MACE-MPA-0 (machine-learned potential) predicts that D022 titanium trialuminide (I4/mmm) has a G_Hill of 86.32 GPa, an isotropic Young's modulus in the Voigt–Reuss–Hill (VRH) scheme of 211.0 GPa, an elastic stiffness c11 of 199.5 GPa, an elastic stiffness c12 of 118.3 GPa, an elastic stiffness c13 of 64.46 GPa and an elastic stiffness c33 of 245.6 GPa. As measured, TiAl3 (I4/mmm) has a shear modulus of 93 GPa (tI8, polycrystal, average of single-crystal constants), a Young's modulus of 216 GPa (DO_22, 298 K), a C11 of 217.7 GPa (tetragonal, single crystal), a C12 of 57.7 GPa (tetragonal, single crystal), a C13 of 45.5 GPa (tetragonal, single crystal) and a C33 of 217.5 GPa (tetragonal, single crystal).